First-principles data

When Au3La4O4Cl (Amm2, #38) is calculated with r2SCAN meta-GGA, the r2SCAN band gap before spin-orbit correction is 1.41 eV.